Calculated properties

formula & symmetry & functional & remark & enthalpy of formation [eV atom⁻¹] \\
\hline
Sr$_2$FeTaO$_6$ & Fm$\bar{3}$m & PBEsol & not the ground state & -2.66 \\
BaScIn2 & P4/mmm & PET-OMAD-S (machine-learned potential) & - & -0.43 \\
PbWO3 & Pm-3m & RPA@r2SCAN & - & -1.60 \\
Sc$_3$MoRu$_2$ & P4/mmm & rMS-RPBEl & - & -0.17 \\
CsKTeBr$_4$I$_2$ & I$\bar{4}$m2 & HSE06 & - & -1.08 \\
PbCaF$_4$ & P4/mmm & LDA & - & -3.33 \\
TlBr$_2$I & C2/m & r2SCAN & doubtful: it includes the strain energy of another functional's geometry & -0.68 \\
Pb4SSe2Te & P4mm & PET-MAD-S 1.6 (machine-learned potential) & - & -0.62 \\
Co2Ga2Ge & P-3m1 & r2SCAN+rVV10 & - & -0.18 \\
Ga$_3$AlAsSb$_2$P & Pm & HSE06 & - & -0.37 \\
MgGeAs2 & I-42d & PBEsol & - & -0.23 \\
Ta8Si3C & P-3m1 & SevenNet-l3i5 (machine-learned potential) & - & -0.07 \\